Within harmonic transition-state theory on optB88-vdW//rev-vdW-DF2, the reaction Sc(Cp)* → Sc(cyclo[CCHCHCHCH])* + H* on Al/Sc-terminated Al3Sc(111) precovered with 6.9 Sc per nm² (1.16 nm² of surface per periodic cell) (remark: the same calculation in rev-vdW-DF2 missed its lab check on clean surfaces' barriers; the program warned about an electronic state) is found to have a log₁₀ of the forward rate constant k_f (s⁻¹) at 200 °C of 10.5, a log₁₀ of the forward rate constant k_f (s⁻¹) at 300 °C of 10.8, a log₁₀ of the forward rate constant k_f (s⁻¹) at 400 °C of 11.0 and a base-10 logarithm of the per-site reverse rate constant in s⁻¹ at 300 °C and unit coverages of 2.1. P migration by the interstitial mechanism in Ni3Al (space group Pm-3m) (on the way P takes a site of Ni and pushes that atom out) was studied in PBEsol on rescaled r2SCAN geometries (remark: not checked against measurements; run without spin, though r2SCAN would give the crystal moments), where its migration energy for three-dimensional diffusion excluding zero-point energy equals 1.86 eV and its migration energy E_m for three-dimensional diffusion including r2SCAN ZPE equals 1.81 eV. The reaction Cr* + 3 F* + 3 Hacac(g) → Cr vacancy + Cr(acac)3(g) + 3 HF(g) at a top Cr atom (originally bonded to 5 F) on fivefold site of CrF3(01-12) (simulation cell with a 1.27 nm² cross-section parallel to the surface) was studied in RPBE//r2SCAN+rVV10 (remark: r2SCAN+rVV10 missed its lab check on which materials etch; includes a rearrangement of the surface; its electronic state is in doubt), where its overall reaction energy, normalized per atom removed equals 2.02 eV. Within transition-state theory on r2SCAN+rVV10 with RPBE's prefactor, a single Nb adatom on Ni(100) (remark: this method missed its lab check on barriers) is found to have a per-path rate constant for hopping in the lowest-barrier direction at 25 °C of 0.0043 s⁻¹, a per-path rate constant for hopping in the lowest-barrier direction at 100 °C of 4.1 s⁻¹, a per-path rate constant for hopping in the lowest-barrier direction at 250 °C of 10000 s⁻¹ and a per-path rate constant for hopping in the lowest-barrier direction at 400 °C of 790000 s⁻¹. the transition state in the aqueous oxidation of the Si-Si bond of SiH-Si at a corner of a ten-atom cage cut from silicon and capped with H, as on a (111) face (a cluster model of silicon) by H2SO5 (3 further explicit waters, etchant at 1 mol/L, its parts already together, one-step oxidation; at this point: 2 Si-O bonds form, Si-Si breaks, O-O breaks and 2 H transfers) was studied in B3LYP-D4/C-PCM, where its d(Si–Si) for the bond to the leaving group equals 2.441 angstrom, its imaginary-mode frequency ν_i (magnitude) equals 535 cm^-1, its internuclear distance of the nascent Si–O bond equals 2.602 angstrom and its attack angle relative to the bond to the leaving group equals 43 degrees. A free-standing 1.14 nm thick (001) film of TaP (space group I41md) (8 atomic layers, unlike faces with the top one Ta-terminated, with 9 F atoms/nm² adsorbed in an ordered layer on the top face, 300 K, current along the less conductive in-plane <100> axis) was studied in PBEsol on rescaled r2SCAN geometries (remark: not checked against measurements), where its ballistic conductance per unit width for a Fermi level shift of -0.2 eV equals 5.04 G₀/nm, its ballistic conductance per unit width for a Fermi level shift of -0.1 eV equals 4.40 G₀/nm, its ballistic conductance per unit width for a Fermi level shift of +0.1 eV equals 2.80 G₀/nm and its ballistic conductance per unit width for a Fermi level shift of +0.2 eV equals 1.87 G₀/nm. Within r2SCAN on HSE06 geometries, La on Hf's site next to La on Hf's site in monoclinic HfO2 (space group P21/c) (charge -1, spin 1/2, about C1 symmetry, nucleus: O with 3 Hf at 2.05 to 2.17 Å, 2.8 Å from the atom with the most spin) (remark: this charge is never the stable one) is found to have a ¹⁷O NQCC of 1.22 MHz and a ∫(ρ↑ − ρ↓) dV over the atom's Voronoi cell of 0.039 electrons. Within harmonic transition-state theory on r2SCAN+rVV10//rev-vdW-DF2, the reaction Ru(chd)(CO)3* → Ru(CO)3* + chd* on Al-terminated RuAl(100) precovered with 22.3 Ru per nm² (1.61 nm² cell, chd: 1,3-cyclohexadiene) (remark: the same calculation in rev-vdW-DF2 missed its lab check on clean surfaces' barriers; the barrier may be too high, as the path starts above the reactants' lowest state; may include the slab's own magnetism; the program warned about an electronic state; the search may have missed a lower arrangement of the layer; may be too fast, as any rise to the separated fragments isn't counted) is found to have a log₁₀ of the surface reaction probability per collision from the gas phase at 300 °C of 0.0. an O vacancy with added NH near the interface of SiO2 on the polar faces of 4H-SiC (model 3) (a-SiO2, 0.8 Å from interface 1 with the Si-terminated (0001) face of 4H-SiC) was studied in HSE (remark: one site in one model; one charge is only metastable; the passivant doesn't stay bonded at the defect; its rebonding leaves an atom further out short of a bond; this method missed its lab check), where its +1/0 CTL referenced to the 4H-SiC VBM equals -0.76 eV, its 0/-1 CTL referenced to the 4H-SiC VBM equals 3.76 eV and its -1/-2 CTL referenced to the 4H-SiC VBM equals 3.16 eV. A C atom (in C2H5O; bonded to 2 H, O and C) of reacted EtOH (split into C2H5O (on Y) and H (on O)) on clean Y2O3(111) (bixbyite, space group Ia-3) (surface coverage 0.52 nm⁻²) was studied in r2SCAN ΔSCF on r2SCAN+rVV10 geometries (remark: not checked against measurements; other products may be lower), where its C 1s binding energy shift relative to gas-phase C2H5OH (C bonded to 2 H, O and C) equals -1.07 eV, its initial-state part of the C 1s shift (relative to C bonded to 2 H, O and C in gaseous EtOH) equals 0.32 eV and its final-state (screening) part of the C 1s shift (relative to C bonded to 2 H, O and C in gaseous EtOH) equals -1.39 eV. Ag on Si's site in 4H-SiC (space group P63mc) (4H polytype, charge +1, spin 1, on the hexagonal site of Si, about C1 symmetry, nucleus: Ag with 4 C at 2.12 to 2.15 Å, part of the defect, 2.14 Å from the atom with the most spin) was studied in PBEsol on HSE06 geometries (remark: transition-metal guests' couplings missed their lab check; the orbital term is left out, and may be large), where its (A_∥ − A_iso)/2 for ¹⁰⁷Ag equals 8.33 MHz. Within r²SCAN, antisite P on the In sublattice next to Be incorporated on the In sublattice in indium monophosphide (InP) (charge 0, Cs symmetry, local vibrational mode: the 12th highest of 13 found about its light atoms, in a phonon gap) (remark: further local modes may be missing) is found to have a kinetic energy distribution (KED) fraction of the mode for P at 2.28 Å from the defect P (lower-share atom of 2) of 0.04. Within r2SCAN+rVV10, the band of the bend of OH bonded to La (one mode per cell) at the reacting site before the step La-O-H* + HfCl4 → La-O-HfCl3* + HCl (earlier: LaCp3 binds at O-H and loses Cp as CpH, then H2O replaces the grafted group's Cp with OH, releasing CpH (twice)) on (101) surface of α-cristobalite SiO2 with 4.9 Q³ silanols/nm² (cell covering 1.6 square nanometres) (remark: not checked against measurements; other bonds also changed, which the equation doesn't show; less sure, as it couples to atoms that were held) is found to have an IR intensity per cell from the dynamic dipole normal to the surface of 0.0 km/mol. An O atom (bonded to 3 Ga and 1 Zn; to 2 Ga and 1 Zn without the defect; 2.74 Å from the defect) at an O vacancy holding one H (charge +1; as H on metal; the missing O was bonded to 3 Ga; nearest metals Ga at 1.6 Å, Ga at 1.9 Å, Ga at 3.0 Å, Ga at 3.2 Å and Ga at 3.6 Å) in amorphous GaZnO_x (Ga/Zn = 5/1) was studied in LAK on r2SCAN geometries (remark: such values missed their lab check; a learned potential made the glass; includes a lasting rearrangement of the glass), where its oxygen-17 quadrupolar coupling C_Q equals 1.85 MHz. Within LAK on r2SCAN geometries, an O atom (bonded to 1 In and 2 Zn; to 2 In and 2 Zn without the defect; 2.80 Å from the defect) at an O vacancy with one H 2.7 Å away (charge -1; as H on metal; the missing O was bonded to 1 In, 1 Ga and 1 Zn; the metals nearest to the vacant site are Zn at 1.8 Å, In at 1.8 Å, In at 2.8 Å, In at 2.9 Å and Ga at 3.1 Å) in amorphous indium gallium zinc oxide with an atomic ratio of In:Ga:Zn = 4:2:3 (remark: such values missed their lab check; a learned potential made the glass; metals trap two of the electrons, and in HSE06 such forms are almost never as stable as charge +1) is found to have an oxygen-17 quadrupolar coupling C_Q of -2.38 MHz. a short-circuited metal-ferroelectric-metal capacitor with (001)-oriented Pca21 Hf0.5Zr0.5O2 and RuAl(110) electrodes (8 cation planes thick, ordered alloy, CsCl-type RuAl strained to fit the film, abrupt single-domain model, polarization counted from cubic fluorite, with 1/2 O added for each outermost cation at its top interface, polarized toward the top interface, planes counted from the interface that the polarization points away from) was studied in r2SCAN+rVV10 (remark: not checked against measurements), where its mean net Bader charge on the cations of cation layer 7 equals 2.66 e and its mean net Bader charge on the cations of cation layer 8 equals 2.50 e.